First-principles data

crystal & space group & method & result \\
\hline
rhombohedral BaMgBiBr & No. 166 & DFT-r2SCAN & mass density 5.188 g/cm3; average nearest-neighbor distance 3.075 Å; a-axis lattice constant 4.989 Å; c lattice constant 40.13 Å; ⟨d$_{NN}$⟩ (Mg site, 4-fold coordination) 3.003 Å \\
K2AuAgS2 & C2/m & DFT-r2SCAN & mass density 4.021 g/cm3; average nearest-neighbor distance 2.608 Å; a-axis lattice constant 14.61 Å; cell length b 4.635 Å; c lattice constant 5.454 Å; cell angle beta (conventional cell) 90.20 ° \\